Calculated properties

orthorhombic Cu2InPd3 (Cmmm) was studied in OFR2, where its density of electronic states g(E) within roughly 0.4 eV on either side of the Fermi level equals 0.294 states/eV per atom.

Within r2SCAN+rVV10, an isolated sheet of orthorhombic Ge2SeTe (Pmc21) (2-layer-thick film) is found to have a cleaving energy of 0.52 J/m².

A neutral Al vacancy (site 1 of 2) in BaPtAl2 (R3m) (32-atom cell) was studied in r2SCAN+SOC, where its density of electronic states g(E) within roughly 0.4 eV on either side of the Fermi level equals 0.616 states/eV per atom.

The (11-20) surface plane of trigonal Al2Mg3Pd4 (P-3m1) (8.7 Å thick film) was studied in r2SCAN+rVV10, where its electron work function equals 4.28 eV.

Within DFT (PBEsol), thenardite-type cadmium orthosilicate is found to have a heat of formation of -1.88 eV per atom.

A Bi atom occupying a Pt lattice site in 1T-platinum diselenide (1 in every 9 substituted) was studied in DFT (LDA) (remark: doubtful: it includes the strain energy of another functional's geometry), where its ΔE_sub equals 1.31 eV.

Within hybrid DFT (HSE06), orthorhombic HgMg2Se2Te2Zn (Amm2) is found to have a harmonic average of the effective mass of holes over crystal directions of 0.316 m_0 and a Zn3HgSe2Te2–Mg3HgSe2Te2 mixing energy (Amm2 endmembers as reference) of 8.963 meV atom⁻¹.

Within DFT (r2SCAN), neutral Hf on the Ti site in orthorhombic Al3Hf2Ti2 (Cmmm) (supercell of 28 atoms) is found to have a density of electronic states g(E) within roughly 0.4 eV on either side of the Fermi level of 0.521 states/eV per atom.

Within HISS, a Ni atom occupying an Ir lattice site (next to 12 Ir) in cubic GaIr7 (Fm-3m) (Ni doping level: 3.57%) is found to have a density of electronic states g(E) within roughly 0.4 eV on either side of the Fermi level of 0.493 states/eV per atom.

The (010) surface of LuB2C (Pbam) (13.5 Å film) was studied in hybrid DFT (HSE06), where its calculated band gap equals 0.00 eV.

orthorhombic Fe4GeSi7 (Imm2) was studied in DFT (r2SCAN), where its mass per unit volume equals 4.621 g/cc, its mean nearest-neighbour distance equals 2.221 angstrom, its a equals 5.614 angstrom, its unit-cell parameter b equals 7.910 angstrom, its lattice constant c equals 7.972 angstrom and its average bond length from Ge to its 3 closest atoms equals 2.277 angstrom.

Neutral interstitial Ne in monoclinic BrHK2S (P21/m) (supercell of 40 atoms) was studied in hybrid DFT (HSE06), where its maximum displacement of a host atom from its unrelaxed position equals 0.195 angstrom.

A F atom occupying an O lattice site in tetragonal Fr2NiO2 (I4/mmm) (1 in every 10 substituted) was studied in sX-LDA (remark: doubtful), where its calculated largest energy gap near the Fermi level equals 1.496 eV.

A Pb atom occupying an In lattice site in monoclinic AgInSe3Zn (Cm) (1 in every 6 substituted) was studied in hybrid DFT (HSE06), where its calculated largest energy gap near the Fermi level equals 0.799 eV and its calculated E_gap (HOMO-LUMO) equals 0.000 eV.

The (11-20) surface plane of rhombohedral CCr2Zn (R-3m) (4.2 Å thick film) was studied in DFT (r2SCAN), where its surface energy per unit area equals 1.88 J/m².

Within hybrid DFT (HSE06), tetragonal AlGaHgTe4 (I-4) is found to have a calculated largest energy gap near the Fermi level of 1.893 eV and a calculated E_gap (HOMO-LUMO) of 1.893 eV.

A neutral missing Sb atom in hexagonal Sb3Sc10Sn3 (P-62m) (32-atom host supercell, chemical potentials taken from the elemental phases) was studied in DFT (PBEsol), where its E_f equals 4.08 eV.

Within DFT (r2SCAN), the (110) surface plane of cubic AuSb (Fm-3m) (8.0 Å thick film) is found to have an electron work function of 4.77 eV.

Within HSE12s, the (010) surface plane of monoclinic Ca2InIr2Sn3 (Cm) (4.3 Å thick film) is found to have an electron work function of 3.61 eV.

Within SG4, the (001) surface plane of tetragonal Nb4O5 (P42/nmc) (9.6 Å thick film) (remark: doubtful: it includes the strain energy of another functional's geometry) is found to have a surface energy per unit area of 2.12 J/m².

Neutral interstitial Xe in trigonal CdCl6CsV (P312) (supercell of 27 atoms) was studied in DFT (LDA), where its total magnetization of the cell equals 6 Bohr magnetons and its maximum local spin moment equals 1.769 Bohr magnetons.

Within DFT (PBEsol), the (11-20) surface plane of rhombohedral AlAu6Ba2Mg (R-3m) (10.3 Å thick film) is found to have an electron work function of 4.04 eV.

The (110) surface plane of orthorhombic CGeSi2 (Fmm2) (13.0 Å thick film) was studied in DFT (LDA), where its EA equals 4.67 eV.

A neutral missing Ni atom (site 2 of 2) in tetragonal CuInNi2 (I-4m2) (32-atom host supercell, chemical potentials taken from the elemental phases) was studied in DFT (r2SCAN), where its E_f equals 0.44 eV.